Relaxed structures from a DFT study of an O vacancy near the interface of HfO2/SiO2 on Si(110)

They can include metastable forms and reference structures, such as a clean host or a free molecule. Learned potentials proposed many of the starting structures, and made any amorphous part.

A reaction's end (H5Hf34O129Si122, charge +1), relaxed in r2SCAN:
290
Lattice="10.8885 0 0 0 11.549 0 -0.6497 0.8591 35.8661" pbc="T T T"
Si 2.405 5.849 0.168
Si 6.712 7.974 0.249
Si 6.761 3.957 0.322
Si 8.02 5.998 0.252
Si 1.187 7.906 0.313
Si 2.545 9.864 0.251
Si 7.913 10.031 0.332
Si 6.506 0.368 0.52
Si 8.104 2.048 0.51
Si 2.589 2.132 0.462
Si 1.11 3.938 0.529
Si 1.232 0.226 0.554
Si 3.933 5.963 2.074
Si 5.311 7.909 2.176
Si 3.894 9.802 2.219
Si 5.361 4.069 2.255
Si 9.337 5.978 2.254
Si 10.726 7.913 2.274
Si 9.333 9.85 2.263
Si 5.188 0.207 2.397
Si 10.763 0.172 2.442
Si 9.436 2.101 2.413
Si 3.939 2.181 2.366
Si 10.697 4.056 2.437
Si 2.596 5.989 4.107
Si 6.645 0.188 4.242
Si 6.666 4.075 4.213
Si 8.014 5.998 4.199
Si 1.194 7.893 4.201
Si 6.623 7.894 4.155
Si 2.572 9.797 4.193
Si 7.998 9.809 4.207
Si 1.251 0.189 4.295
Si 7.989 2.122 4.256
Si 2.549 2.162 4.26
Si 1.211 4.092 4.299
Si 5.285 0.204 6.15
Si 5.292 4.069 6.124
Si 3.92 5.984 6.088
Si 9.366 5.994 6.134
Si 5.286 7.896 6.093
Si 10.747 7.899 6.146
Si 3.941 9.818 6.124
Si 9.366 9.816 6.14
Si 10.729 0.199 6.156
Si 3.94 2.142 6.152
Si 9.374 2.135 6.176
Si 10.729 4.074 6.216
Si 1.235 0.202 8.028
Si 7.997 5.993 8.043
Si 6.617 7.898 8.027
Si 6.638 0.213 8.072
Si 2.582 2.139 8.074
Si 8.007 2.138 8.106
Si 1.217 4.058 8.14
Si 6.646 4.06 8.052
Si 2.586 5.972 8.063
Si 1.236 7.912 8.06
Si 2.593 9.831 8.067
Si 7.982 9.818 8.063
Si 9.423 6.008 9.912
Si 10.708 11.741 9.871
Si 3.901 2.149 10.028
Si 9.411 2.132 10.018
Si 5.318 4.039 9.997
Si 3.925 5.942 10.028
Si -0.13 7.931 9.969
Si 5.257 7.896 9.954
Si 3.92 9.839 10.037
Si 9.36 9.829 9.975
Si 5.278 11.766 9.993
Si -0.155 4.082 10.074
Si 6.87 4.036 11.795
Si 8.109 6.008 11.816
Si 6.72 7.888 11.778
Si 1.127 11.749 11.761
Si 2.375 2.184 11.861
Si 1.254 7.882 11.876
Si 8.042 9.838 11.942
Si 6.676 11.784 11.878
Si 8.121 2.071 11.994
Si 2.549 5.952 11.983
Si 2.529 9.859 11.978
Si 1.033 4.082 12.137
Si 5.385 4.115 13.511
Si 5.154 0.447 13.634
Si 3.842 2.356 13.608
Si 5.397 8.015 13.669
Si -0.129 11.732 13.714
Si 4.079 6.025 13.784
Si 9.301 6.012 13.831
Si -0.058 7.802 13.786
Si 9.503 9.702 13.836
Si 4.104 9.927 13.757
Si 9.222 1.918 14.136
Si 10.466 4.006 14.181
O 1.243 11.876 14.687
H 5.844 0.731 14.897
H 8.313 6.237 14.925
O 6.368 8.313 14.969
O 3.313 2.805 15.154
O 5.667 3.984 15.188
O 0.854 7.847 15.197
O 3.527 5.509 15.295
O 8.777 9.341 15.29
O 8.22 1.496 15.421
O 3.851 9.682 15.387
O 0.304 4.237 15.69
Si 4.144 4.07 15.816
Si 7.293 9.219 15.919
O 6.842 10.771 16.108
Si 1.269 11.56 16.255
O 0.423 10.192 16.436
Si 7.577 0.584 16.618
Si 0.912 8.655 16.582
Si 3.445 9.915 16.907
O 2.717 11.367 16.939
O 0.548 1.192 17.036
Si -0.04 4.524 17.228
O 2.399 8.704 17.236
O 4.12 3.977 17.427
O 9.497 5.413 17.408
O 7.223 8.488 17.352
O 6.448 1.362 17.529
O -0.088 8.038 17.673
O 8.752 11.687 17.656
O 1.189 5.26 18.019
O 10.507 3.211 18.108
O 4.536 9.928 18.114
Si 0.521 1.932 18.44
O 7.071 5.896 18.606
Si 8.659 5.744 18.725
Si 6.424 1.765 19.102
O 1.978 2.274 19.115
O 9.008 7.306 19.231
Hf 6.856 7.924 19.153
Si 10.499 8.013 19.235
O 7.127 3.188 19.28
Hf 3.727 3.724 19.285
Hf 9.094 11.138 19.491
Si 1.345 5.598 19.619
O -0.114 1.006 19.653
O 4.777 7.91 19.67
Si 4.221 9.487 19.659
O 4.899 2.005 19.777
O 2.959 5.565 19.904
O 7.684 9.632 19.871
O 7.217 0.63 19.992
O 0.696 7.056 19.961
O 10.361 9.448 19.981
O 8.939 4.923 20.094
O 2.722 9.792 20.135
O 0.609 4.477 20.509
Hf 6.907 4.527 20.708
O 5.199 10.127 20.779
O 6.628 6.648 21.003
Hf 1.549 1.4 21.107
O 2.928 3.142 21.232
Hf 4.479 6.648 21.41
O 9.014 11.289 21.534
Hf 6.898 10.748 21.611
O 3.179 0.524 21.732
H 2.728 3.9 21.822
Hf 10.056 4.708 21.923
Hf 4.616 2.102 22.018
O 6.383 3.062 22.028
O 3.075 7.956 22.027
O 0.723 11.206 21.98
O 9.535 7.38 22.086
Hf 2.493 9.981 22.141
Hf 9.959 9.403 22.216
O 8.026 5.008 22.546
O 7.791 9.166 22.552
O 5.654 12.025 22.632
O 9.456 2.902 22.682
O 1.021 2.162 22.841
O 3.353 5.516 22.753
Hf 7.703 7.088 22.813
O 0.927 8.779 22.926
O 0.515 5.52 23.019
O 5.59 7.405 23.099
Hf 10.106 0.887 23.253
Hf 1.748 6.974 23.461
O 3.737 2.904 23.701
Hf 7.582 2.961 23.747
O 3.787 10.03 23.752
O 8.225 1.022 23.896
O 9.759 10.482 23.87
O 5.966 4.694 24.443
Hf 4.003 4.873 24.556
Hf 4.882 8.499 24.631
O 6.306 10.118 24.597
Hf 4.994 11.683 24.605
O 8.324 6.757 24.748
O 6.03 1.907 24.77
Hf 1.905 2.285 24.78
O 3.342 7.09 24.784
O 0.184 1.134 25.015
O 3.15 0.771 25.267
O 2.084 4.272 25.286
O 0.69 6.81 25.355
Hf 8.288 10.509 25.433
O 7.958 3.541 25.64
Hf 7.146 5.463 26.025
O 5.848 7.089 25.993
O 9.765 9.227 26.01
Hf 9.805 7.342 26.123
O 8.87 12.012 26.489
O 4.524 9.253 26.605
O 5.327 11.818 26.644
Hf 6.434 2.357 26.732
O 3.878 5.431 26.657
Hf 1.732 5.674 26.835
O 1.594 2.033 26.897
O 7.376 9.758 27.055
Hf -0.103 12.053 27.063
O 4.391 2.57 27.171
O 8.577 6.148 27.326
Hf 3.263 0.791 27.434
O 6.213 4.294 27.39
O 1.741 10.838 27.388
Hf 4.462 7.346 27.483
O 0.134 4.642 27.57
O 2.455 7.557 27.599
Hf 5.761 10.196 27.947
O -0.095 7.379 27.965
Hf 1.115 9.039 28.269
Hf 4.392 4.174 28.431
O -0.435 1.739 28.493
O 6.799 1.731 28.532
O 2.451 4.543 28.481
O 10.369 10.431 28.467
Hf 1.026 3.031 28.732
Hf 9.762 5.661 28.988
O 4.888 6.055 29.039
O 5.375 8.497 28.951
O 4.315 11.437 29.013
O 2.638 1.818 29.261
O 7.99 11.311 29.558
O 8.246 4.616 29.731
Si 9.442 10.621 29.798
Si 7.298 1.18 29.954
O 0.189 4.35 30.133
O 1.715 8.958 30.077
O 4.679 3.287 30.308
O 9.065 9.159 30.266
Hf 4.108 1.135 30.612
O 8.348 2.184 30.63
O 9.743 6.764 30.622
Hf 5.341 7.192 30.667
O 6.034 0.906 30.915
O -0.556 11.447 30.855
Si 8.167 3.734 31.08
O 7.207 7.468 31.094
Si 8.758 7.894 31.202
O 3.976 8.395 31.361
Si 2.38 8.464 31.494
O 0.403 2.288 31.569
Si 0.048 3.879 31.703
Si 5.179 4.024 31.722
O 4.799 5.569 31.722
O 6.779 3.888 31.88
O 1.798 7.003 31.877
Si -0.256 0.876 32.093
O 9.388 4.077 32.111
O 3.282 11.735 32.103
O 1.108 4.626 32.66
O 9.029 8.368 32.721
O 1.975 9.476 32.672
O 4.414 3.053 32.796
O 9.269 1.123 32.916
Si 2.259 11.002 33.127
O 0.841 11.761 33.053
Si 1.287 6.175 33.163
O -0.188 6.613 33.623
Si 9.593 7.689 34.06
Si 4.352 3.033 34.437
O 2.272 6.403 34.449
Si 8.973 1.155 34.499
O 2.73 10.948 34.684
O 8.416 6.905 34.842
O 8.153 2.495 34.914
O 2.808 3.054 34.91
O 5.122 4.389 34.912
H 5.154 8.812 34.927
O 8.198 11.329 34.895
O 5.037 1.669 34.992
O -0.609 8.832 34.975
O -0.483 1.26 35.198
H -0.486 4.627 35.256

A reaction's end (H5Hf34O129Si122, charge +1), relaxed in r2SCAN:
290
Lattice="10.8885 0 0 0 11.549 0 -0.6497 0.8591 35.8661" pbc="T T T"
Si 2.4 5.847 0.166
Si 8.014 5.997 0.235
Si 6.701 7.968 0.242
Si 6.755 3.953 0.313
Si 1.186 7.906 0.316
Si 2.539 9.866 0.251
Si 7.903 10.024 0.327
Si 6.496 0.362 0.515
Si 8.093 2.043 0.506
Si 2.579 2.127 0.453
Si 1.103 3.935 0.519
Si 1.22 0.222 0.552
Si 3.925 5.955 2.07
Si 5.354 4.062 2.247
Si 9.33 5.97 2.239
Si 5.301 7.901 2.17
Si 3.886 9.795 2.216
Si 10.719 7.906 2.271
Si 9.323 9.841 2.257
Si 5.179 0.2 2.392
Si 10.751 0.164 2.437
Si 9.426 2.094 2.406
Si 3.93 2.174 2.356
Si 10.688 4.048 2.425
Si 2.586 5.978 4.1
Si 6.613 7.883 4.148
Si 6.636 0.177 4.235
Si 7.978 2.112 4.247
Si 2.539 2.151 4.249
Si 6.656 4.064 4.206
Si 8.005 5.987 4.184
Si 1.185 7.882 4.197
Si 2.561 9.786 4.187
Si 7.988 9.798 4.2
Si 1.242 0.179 4.287
Si 1.202 4.081 4.287
Si 5.274 0.19 6.142
Si 10.718 0.184 6.146
Si 3.929 2.128 6.141
Si 5.281 4.055 6.117
Si 3.909 5.97 6.08
Si 9.356 5.979 6.118
Si 5.276 7.882 6.085
Si 10.736 7.885 6.138
Si 3.93 9.804 6.116
Si 9.355 9.802 6.133
Si 9.364 2.121 6.164
Si 10.719 4.059 6.203
Si 6.635 4.043 8.045
Si 7.986 5.975 8.026
Si 6.607 7.881 8.018
Si 1.222 11.733 8.018
Si 6.627 0.195 8.063
Si 2.57 2.121 8.061
Si 7.996 2.12 8.091
Si 1.206 4.041 8.125
Si 2.574 5.955 8.053
Si 1.223 7.894 8.053
Si 2.58 9.813 8.056
Si 7.971 9.801 8.055
Si 9.409 5.988 9.894
Si 5.246 7.877 9.944
Si 10.696 11.718 9.86
Si 3.89 2.127 10.013
Si 9.399 2.11 10.001
Si 5.306 4.017 9.991
Si 3.916 5.922 10.016
Si -0.144 7.911 9.961
Si 3.909 9.816 10.022
Si 9.346 9.809 9.97
Si 5.265 11.742 9.983
Si -0.169 4.062 10.055
Si 1.127 11.716 11.742
Si 2.366 2.158 11.844
Si 6.851 4.01 11.795
Si 8.081 5.989 11.785
Si 6.699 7.872 11.775
Si 1.242 7.861 11.868
Si 8.029 9.816 11.941
Si 6.654 11.756 11.873
Si 8.102 2.04 11.968
Si 2.539 5.933 11.966
Si 2.527 9.831 11.967
Si 1.028 4.06 12.11
Si 5.364 4.093 13.515
Si 5.141 0.427 13.641
Si 3.822 2.334 13.598
Si 5.386 7.996 13.678
Si -0.115 11.683 13.696
Si 4.061 6.009 13.774
Si 9.274 5.984 13.788
Si -0.075 7.764 13.775
Si 9.489 9.665 13.84
Si 4.088 9.905 13.762
Si 9.239 1.872 14.08
Si 10.428 3.974 14.113
O 1.255 11.817 14.675
H 5.842 0.71 14.898
H 8.29 6.194 14.889
O 6.348 8.296 14.986
O 3.269 2.79 15.132
O 5.622 3.966 15.196
O 0.83 7.789 15.193
O 3.488 5.498 15.28
O 8.765 9.294 15.296
O 8.268 1.449 15.383
O 3.809 9.65 15.389
O 0.205 4.207 15.646
Si 4.091 4.054 15.809
Si 7.282 9.194 15.938
O 6.86 10.757 16.113
Si 1.259 11.513 16.247
O 0.418 10.141 16.419
Si 7.646 0.553 16.597
Si 0.891 8.602 16.575
Si 3.421 9.859 16.918
O 0.516 1.151 16.997
O 2.691 11.312 16.97
Si -0.193 4.484 17.166
O 2.379 8.636 17.241
O 4.038 3.962 17.414
O 9.343 5.365 17.367
O 7.186 8.479 17.379
O 6.571 1.399 17.498
O 8.815 11.634 17.631
O -0.107 8.001 17.673
O 1.014 5.263 17.946
O 10.414 3.163 18.055
O 4.517 9.843 18.12
Si 0.481 1.918 18.388
Si 8.595 5.761 18.725
O 7.004 5.924 18.684
O 1.95 2.297 18.99
Si 6.524 1.771 19.074
H 3.293 6.206 19.051
O 8.968 7.324 19.207
Hf 6.83 7.984 19.21
Si 10.468 8.004 19.236
O 7.142 3.226 19.316
Hf 3.752 3.459 19.27
Si 1.195 5.524 19.534
Hf 9.156 11.136 19.486
O -0.086 1.018 19.646
O 4.978 1.901 19.674
O 2.88 5.571 19.669
O 4.676 7.806 19.677
Si 4.211 9.422 19.678
O 7.773 9.642 19.877
O 7.308 0.64 19.963
O 0.628 6.986 19.952
O 10.416 9.442 19.975
O 8.963 4.961 20.089
O 2.756 9.84 20.184
O 0.636 4.381 20.483
Hf 6.909 4.574 20.739
O 5.326 9.978 20.716
Hf 1.605 1.483 21.099
O 3.006 2.994 21.108
O 6.689 6.745 21.057
O 9.053 11.315 21.535
Hf 4.587 6.756 21.609
Hf 6.94 10.788 21.605
O 3.177 0.529 21.835
Hf 10.076 4.69 21.918
O 6.373 3.109 22.045
O 0.728 11.228 22.006
Hf 4.561 2.189 22.073
O 9.578 7.459 22.086
O 3.11 8.019 22.067
Hf 10.007 9.466 22.236
Hf 2.493 10.043 22.194
O 8.066 5.051 22.547
O 7.826 9.235 22.596
O 5.662 12.032 22.593
O 9.458 2.914 22.681
O 1.023 2.196 22.84
O 3.412 5.615 22.81
Hf 7.783 7.151 22.837
O 0.521 5.565 22.977
O 0.952 8.809 22.968
O 5.668 7.474 23.195
Hf 10.137 0.915 23.251
Hf 1.766 7.002 23.485
Hf 7.587 2.968 23.749
O 3.729 2.957 23.755
O 3.793 10.059 23.802
O 8.234 1.034 23.889
O 9.797 10.524 23.899
O 5.966 4.741 24.461
Hf 4.004 4.908 24.596
O 6.306 10.162 24.627
Hf 4.999 11.718 24.583
Hf 4.888 8.555 24.716
O 6.028 1.941 24.754
Hf 1.905 2.334 24.788
O 8.352 6.769 24.769
O 3.351 7.151 24.836
O 0.187 1.18 25.025
O 3.155 0.81 25.266
O 2.074 4.321 25.312
O 0.699 6.833 25.36
Hf 8.296 10.545 25.427
O 7.955 3.557 25.642
Hf 7.154 5.487 26.039
O 5.868 7.12 26.048
O 9.761 9.247 26.016
Hf 9.818 7.366 26.14
O 8.875 12.041 26.493
O 5.331 11.846 26.642
Hf 6.43 2.377 26.73
O 3.883 5.468 26.689
O 4.535 9.288 26.661
O 1.602 2.061 26.903
Hf 1.735 5.72 26.868
O 7.385 9.794 27.057
Hf -0.098 12.079 27.065
O 4.39 2.603 27.169
O 8.587 6.172 27.345
Hf 3.274 0.814 27.428
O 6.22 4.314 27.4
O 1.745 10.864 27.396
Hf 4.483 7.375 27.53
O 0.14 4.665 27.583
O 2.475 7.596 27.634
O -0.063 7.387 27.971
Hf 5.794 10.238 27.983
Hf 1.125 9.068 28.284
Hf 4.395 4.197 28.441
O -0.427 1.758 28.501
O 6.791 1.754 28.534
O 2.455 4.575 28.504
O 10.365 10.447 28.465
Hf 1.035 3.053 28.731
Hf 9.766 5.674 29
O 5.417 8.527 28.985
O 4.319 11.467 29.019
O 4.901 6.073 29.072
O 2.647 1.847 29.266
O 7.971 11.327 29.547
O 8.247 4.638 29.75
Si 9.426 10.633 29.788
Si 7.291 1.203 29.955
O 0.186 4.354 30.144
O 1.712 8.988 30.097
O 4.685 3.31 30.314
O 9.033 9.172 30.25
Hf 4.103 1.159 30.62
O 8.348 2.2 30.629
O 9.759 6.79 30.625
Hf 5.354 7.206 30.698
O 6.032 0.928 30.92
O 10.312 11.454 30.851
Si 8.168 3.747 31.092
O 7.22 7.464 31.133
Si 8.766 7.912 31.206
O 3.976 8.407 31.371
Si 2.381 8.475 31.505
O 0.399 2.289 31.584
Si 0.048 3.88 31.712
Si 5.182 4.037 31.733
O 4.805 5.582 31.75
O 6.781 3.895 31.895
O 1.799 7.01 31.877
Si -0.268 0.877 32.093
O 9.389 4.083 32.125
O 3.27 11.745 32.103
O 1.109 4.631 32.664
O 9.057 8.402 32.717
O 1.981 9.476 32.694
O 4.41 3.05 32.791
O 9.256 1.121 32.913
O 0.825 11.751 33.05
Si 2.252 11.009 33.13
Si 1.287 6.181 33.162
O -0.187 6.622 33.624
Si 9.594 7.702 34.055
Si 4.343 3.026 34.432
O 2.271 6.407 34.449
Si 8.96 1.149 34.495
O 2.724 10.966 34.688
O 8.405 6.919 34.821
O 8.142 2.489 34.911
O 2.798 3.044 34.902
O 5.111 4.383 34.908
H 5.141 8.809 34.921
O 8.186 11.323 34.89
O 5.029 1.662 34.987
O -0.614 8.837 34.984
O -0.495 1.253 35.195
H -0.493 4.625 35.245

A reaction's end (H5Hf34O129Si122, charge +1), relaxed in r2SCAN:
290
Lattice="10.8885 0 0 0 11.549 0 -0.6497 0.8591 35.8661" pbc="T T T"
Si 2.402 5.847 0.168
Si 8.018 6 0.249
Si 2.542 9.867 0.247
Si 6.758 3.958 0.32
Si 1.187 7.906 0.307
Si 6.712 7.975 0.25
Si 7.913 10.032 0.339
Si 6.505 0.37 0.52
Si 2.589 2.133 0.467
Si 8.1 2.052 0.519
Si 1.107 3.937 0.533
Si 1.231 0.228 0.556
Si 3.932 5.962 2.074
Si 5.31 7.907 2.176
Si 3.894 9.8 2.214
Si 5.361 4.069 2.255
Si 9.336 5.977 2.252
Si 10.727 7.912 2.27
Si 9.332 9.848 2.267
Si 5.187 0.205 2.397
Si 10.759 0.172 2.441
Si 9.433 2.101 2.419
Si 3.939 2.181 2.369
Si 10.695 4.055 2.44
Si 2.597 5.986 4.108
Si 6.645 0.184 4.242
Si 6.666 4.073 4.215
Si 8.016 5.995 4.198
Si 1.194 7.891 4.199
Si 6.623 7.891 4.156
Si 2.572 9.794 4.189
Si 7.998 9.806 4.21
Si 1.252 0.187 4.292
Si 7.988 2.119 4.261
Si 2.549 2.159 4.261
Si 1.212 4.09 4.3
Si 5.293 4.065 6.128
Si 3.921 5.98 6.091
Si 9.368 5.989 6.134
Si 5.287 7.892 6.094
Si 10.75 7.895 6.145
Si 3.941 9.814 6.122
Si 9.368 9.812 6.142
Si 5.286 0.2 6.15
Si 10.732 0.194 6.155
Si 3.941 2.138 6.154
Si 9.376 2.131 6.178
Si 10.732 4.07 6.218
Si 1.237 0.196 8.028
Si 8 5.987 8.044
Si 6.62 7.892 8.028
Si 6.642 0.207 8.071
Si 2.585 2.134 8.077
Si 8.01 2.133 8.106
Si 1.22 4.053 8.142
Si 6.648 4.055 8.057
Si 2.59 5.966 8.068
Si 1.239 7.905 8.06
Si 2.596 9.825 8.066
Si 7.985 9.812 8.064
Si 9.424 6 9.915
Si 10.709 11.734 9.869
Si 3.907 2.142 10.029
Si 9.416 2.128 10.016
Si 5.324 4.032 10.006
Si 3.93 5.934 10.034
Si -0.127 7.921 9.968
Si 5.262 7.888 9.955
Si 3.927 9.831 10.034
Si 9.363 9.82 9.977
Si 5.285 11.76 9.993
Si -0.15 4.077 10.076
Si 6.869 4.026 11.813
Si 8.109 5.998 11.819
Si 6.718 7.878 11.785
Si 1.136 11.74 11.753
Si 2.382 2.176 11.862
Si 1.261 7.872 11.873
Si 8.045 9.827 11.943
Si 6.687 11.779 11.877
Si 8.132 2.067 11.993
Si 2.56 5.943 11.993
Si 2.533 9.85 11.97
Si 1.042 4.077 12.137
Si 5.387 4.099 13.539
Si 5.162 0.44 13.628
Si 3.842 2.344 13.617
Si 5.391 8.003 13.678
Si 4.107 9.923 13.747
Si -0.113 11.715 13.706
Si 4.08 6.006 13.811
Si 9.307 6.003 13.83
Si -0.051 7.79 13.782
Si 9.51 9.691 13.834
Si 9.251 1.911 14.125
Si 10.484 4.005 14.184
O 1.257 11.841 14.682
H 5.852 0.711 14.893
H 8.322 6.228 14.927
O 6.365 8.318 14.97
O 3.304 2.782 15.158
O 5.657 3.956 15.214
O 0.871 7.82 15.187
O 3.525 5.482 15.317
O 8.778 9.335 15.285
O 8.248 1.481 15.402
O 3.849 9.703 15.378
O 0.322 4.251 15.69
Si 4.132 4.037 15.851
Si 7.296 9.218 15.919
O 6.853 10.771 16.116
Si 1.261 11.534 16.253
O 0.429 10.156 16.429
Si 7.612 0.579 16.607
Si 0.934 8.624 16.574
Si 3.45 9.913 16.902
O 0.505 1.158 17.012
O 2.701 11.353 16.957
Si -0.02 4.526 17.231
O 2.422 8.683 17.222
O 7.227 8.477 17.348
O 9.521 5.421 17.417
O 6.516 1.393 17.518
O 4.093 3.928 17.455
O 8.788 11.663 17.634
O -0.048 7.996 17.673
O 1.213 5.242 18.037
O 10.499 3.203 18.083
O 4.547 9.92 18.102
Si 0.511 1.919 18.408
O 7.095 5.891 18.631
Si 8.686 5.75 18.736
O 1.978 2.259 19.031
Si 6.492 1.783 19.092
O 9.026 7.318 19.228
Hf 6.874 7.932 19.154
Si 10.528 7.999 19.233
O 7.214 3.193 19.31
Hf 3.717 3.658 19.344
Hf 9.138 11.142 19.471
Si 1.373 5.577 19.637
Si 4.234 9.477 19.647
O -0.099 1.017 19.652
O 4.782 7.899 19.664
O 4.982 1.997 19.759
O 2.986 5.571 19.937
O 7.721 9.633 19.854
O 7.28 0.632 19.969
O 0.707 7.029 19.977
O 10.405 9.45 19.953
O 8.981 4.949 20.114
O 2.738 9.796 20.128
O 0.644 4.43 20.503
Hf 6.937 4.535 20.721
O 5.224 10.121 20.752
O 6.634 6.67 21.014
Hf 1.627 1.465 21.078
O 2.993 2.98 21.154
Hf 4.452 6.602 21.366
O 9.046 11.293 21.527
Hf 6.913 10.769 21.574
O 3.191 12.046 21.814
Hf 10.103 4.64 21.91
Hf 4.573 2.151 22.022
O 9.588 7.434 22.048
O 3.129 7.97 22.039
O 0.735 11.198 21.989
O 6.387 3.089 22.058
Hf 2.516 10.004 22.13
Hf 10.002 9.427 22.18
O 7.784 9.18 22.528
O 9.461 2.827 22.64
O 8.078 5.016 22.552
O 5.686 12.032 22.611
O 3.332 5.573 22.818
Hf 7.784 7.126 22.766
O 1.015 2.14 22.851
O 0.956 8.796 22.912
O 0.482 5.56 23.01
Hf 10.158 0.84 23.207
O 5.64 7.251 23.183
Hf 1.747 7.003 23.451
Hf 7.626 2.86 23.697
O 3.823 10.02 23.747
O 3.696 2.916 23.771
H 5.867 5.722 23.833
O 8.255 0.957 23.92
O 9.769 10.44 23.864
O 5.888 4.88 24.367
Hf 3.801 4.82 24.577
Hf 4.887 8.479 24.617
O 6.321 10.116 24.588
Hf 5.009 11.665 24.558
O 6.005 1.948 24.722
O 8.331 6.814 24.748
Hf 1.874 2.24 24.784
O 3.311 7.151 24.824
O 0.179 1.065 25.013
O 3.156 0.74 25.265
O 1.966 4.258 25.312
O 0.668 6.825 25.352
Hf 8.307 10.526 25.401
O 7.884 3.594 25.56
O 5.858 7.072 26.016
Hf 7.193 5.506 26.077
Hf 9.808 7.409 26.114
O 9.854 9.3 26.058
O 8.841 12.015 26.505
O 4.544 9.251 26.585
O 5.38 11.832 26.617
Hf 6.392 2.355 26.697
O 3.794 5.435 26.654
O 1.571 1.996 26.896
Hf 1.653 5.716 26.89
O 7.401 9.698 27.003
O 4.357 2.568 27.142
Hf -0.123 12.009 27.063
O 6.147 4.315 27.308
O 8.58 6.193 27.342
Hf 3.262 0.766 27.414
O 1.734 10.817 27.404
Hf 4.448 7.342 27.466
O 0.091 4.604 27.585
O 2.452 7.58 27.628
O -0.043 7.308 27.936
Hf 5.803 10.176 27.912
Hf 1.103 9.04 28.281
Hf 4.345 4.167 28.418
O -0.447 1.699 28.498
O 6.78 1.839 28.529
O 2.411 4.54 28.5
O 10.344 10.399 28.492
Hf 1 3.001 28.73
O 5.396 8.484 28.928
Hf 9.759 5.653 29.006
O 4.877 6.04 29.013
O 4.333 11.425 28.979
O 2.632 1.799 29.241
O 7.949 11.348 29.462
O 8.228 4.627 29.732
Si 9.374 10.621 29.784
Si 7.278 1.214 29.919
O 0.169 4.339 30.137
O 1.678 8.96 30.096
O 4.647 3.278 30.295
O 8.909 9.186 30.264
Hf 4.098 1.114 30.586
O 8.341 2.187 30.622
O 9.741 6.816 30.592
Hf 5.326 7.174 30.648
O 6.027 0.913 30.888
O 10.248 11.436 30.857
Si 8.148 3.734 31.078
O 7.186 7.406 31.128
Si 8.718 7.899 31.203
O 3.961 8.383 31.327
Si 2.368 8.45 31.495
O 0.377 2.272 31.556
Si 0.03 3.864 31.706
Si 5.152 4.014 31.709
O 4.766 5.557 31.698
O 6.753 3.883 31.864
O 1.794 6.984 31.872
Si -0.291 0.864 32.084
O 9.369 4.079 32.108
O 3.265 11.72 32.079
O 1.091 4.61 32.661
O 9.024 8.376 32.714
O 1.988 9.453 32.689
O 4.4 3.05 32.794
O 9.251 1.135 32.922
O 0.817 11.728 33.015
Si 2.245 10.992 33.114
Si 1.276 6.161 33.161
O -0.201 6.609 33.605
Si 9.588 7.69 34.052
Si 4.35 3.032 34.436
O 2.259 6.392 34.446
Si 8.975 1.16 34.509
O 2.713 10.968 34.672
O 8.411 6.911 34.835
O 8.16 2.5 34.928
O 2.807 3.053 34.914
O 5.122 4.388 34.908
H 5.154 8.817 34.927
O 8.206 11.332 34.907
O 5.039 1.669 34.988
O -0.605 8.829 34.964
O -0.468 1.262 35.183
H -0.486 4.628 35.256
